{"compound": "Mo3Sb7", "space_group": "Im-3m", "system": "Sn substituting for Sb (7-fold site), 3.57% Sn", "method": "DFT-LDA", "average DOS within approximately ±0.4 eV of the Fermi level [states/eV per atom]": 0.851}
{"compound": "TiCoSi", "space_group": "P-62m", "method": "PBE+rVV10L", "average DOS within approximately ±0.4 eV of the Fermi level [states/eV per atom]": 0.736}
{"compound": "InMn2AlGe2", "space_group": "P4mm", "system": "Si dopant on a Ge site (next to 1 Al, 4 In and 4 Mn), 25% Si", "method": "DFT-LDA", "average DOS within approximately ±0.4 eV of the Fermi level [states/eV per atom]": 0.646, "spin polarization near the Fermi level [%]": -34.91, "cell spin magnetic moment [Bohr magnetons]": 6.873, "largest local spin magnetic moment μ_spin [Bohr magnetons]": 1.723}
{"compound": "fcc indium", "method": "revPBE", "average DOS within approximately ±0.4 eV of the Fermi level [states/eV per atom]": 0.511}
{"compound": "CaAu5", "space_group": "F-43m", "system": "neutral O in an interstitial position, 24-atom cell", "method": "DFT (PBEsol)", "average DOS within approximately ±0.4 eV of the Fermi level [states/eV per atom]": 0.270}
{"compound": "Sc2PBr3", "space_group": "P4/mmm", "method": "DFT (r2SCAN)", "average DOS within approximately ±0.4 eV of the Fermi level [states/eV per atom]": 0.274}
{"compound": "RhCoAl2", "space_group": "P4/mmm", "system": "neutral Al-site vacancy, 32-atom cell", "method": "DFT (PBE)", "average DOS within approximately ±0.4 eV of the Fermi level [states/eV per atom]": 0.337, "cell spin magnetic moment [Bohr magnetons]": 0.003, "largest local spin magnetic moment μ_spin [Bohr magnetons]": 0.001}
{"compound": "BaTaO3", "space_group": "R-3m", "system": "La substituting for Ta, under -2% of biaxial strain in the (111) plane, 14.3% La", "method": "DFT (PBEsol)", "average DOS within approximately ±0.4 eV of the Fermi level [states/eV per atom]": 0.205}